| Crystal | Symmetry | System | Theory | Ionization potential (IP) [eV] |
|---|---|---|---|---|
| cubic BiRhS(100) surface | P213 | - | DFT (r2SCAN) | 4.6 |
| monoclinic Zn3W2TeO12(010) surface | P2/c | - | DFT (r2SCAN) | 7.5 |
| orthorhombic Mo3Sb2O12(101) surface | Pbcn | - | DFT (r2SCAN) | 6.8 |
| CuAlSi2N4 | I-4 | (110) surface | DFT (r2SCAN) | 5.1 |
| Lu3Bi2O5Cl5 | P21/m | (001) surface | DFT (r2SCAN) | 7.7 |
| trigonal Ga2AlP3(11-20) surface | P3m1 | - | DFT (r2SCAN) | 5.7 |
| orthorhombic CuBeAlO4(121) surface | Pnma | - | r2SCAN+U | 7.0 |
| cubic Zr3WN6(111) surface | Ia-3 | - | DFT (r2SCAN) | 5.3 |
| SrLaAlGeO6 | P4/nmm | (111) surface | DFT (r2SCAN) | 6.0 |
| trigonal NaYZn2S4(01-12) surface | P-3m1 | - | r2SCAN+rVV10 | 5.4 |
| rhombohedral AlGeS(0001) surface | R-3m | - | DFT (r2SCAN) | 4.1 |
| cubic KNiBO3(100) surface | P213 | - | r2SCAN+U | 5.4 |
| Cs3Lu3HfO8 | P63/m | (0001) surface | DFT (r2SCAN) | 2.0 |
| LaBN2 | R-3c | (01-12) surface | r2SCAN+rVV10 | 2.8 |
| orthorhombic SrCu2O2(101) surface | Immm | - | DFT (r2SCAN) | 3.9 |
| Hg3Zn3Se4S2 | I-42d | (110) surface | DFT (r2SCAN) | 5.8 |
| cubic MgMo2O4(100) surface | Fd-3m | - | r2SCAN+U | 4.0 |
| Rb2GdScO4 | P2/m | (111) surface | r2SCAN+rVV10 | 3.5 |
| orthorhombic NaFeO2(100) surface | Pmmn | - | r2SCAN+U+rVV10 | 4.4 |
| monoclinic Zn2SbN3(10-1) surface | C2/m | - | r2SCAN+rVV10 | 4.8 |
| KAl3O5 | P212121 | (011) surface | DFT (r2SCAN) | 5.7 |
| monoclinic BeF2(010) surface | C2/m | - | r2SCAN+rVV10 | 10.5 |
| orthorhombic Cu2SiO3(100) surface | Cmc21 | - | DFT (r2SCAN) | 5.0 |
| monoclinic LiCu2SbO4(11-1) surface | C2/c | - | DFT (r2SCAN) | 5.0 |